Task: estimate the PET-OMat-S (machine-learned potential) result for triclinic In3GaAlSb5 (No. 1) (ordering with P1 symmetry, 40% of pairs unlike).
Answer: energy relative to the Cm order with 37% unlike pairs 0.219 meV/atom